compound	space group	theory	lowest vertical gap relative to E_g with the PBE-1/2 self-energy correction [eV]
Ga1 O8 Sn2 Ta1	P2, #3	PBE-1/2	0.00